a free-standing (-111) film of 6 cation layers cut from monoclinic (P21/c) ZrO2, bare, doped with 2 Sc for Zr and 1 O vacancy per 44 Å² cell, dopants in the second cation layer by LDA on r²SCAN+rVV10 geometries (remark: the same calculation in r2SCAN+rVV10 missed its lab check; includes a move of the O vacancy to the surface) → scandium segregation energy relative to the mid-slab position, negative values favorable -0.395 eV per Sc